Q: What does r²SCAN+U+rVV10 give for MnCaK$_{2}$Cl$_{6}$ (space group R$\bar{3}$, rhombohedral)?
A: The energy above the convex hull is 23 meV atom⁻¹ and the ρ is 2.41 g/cc.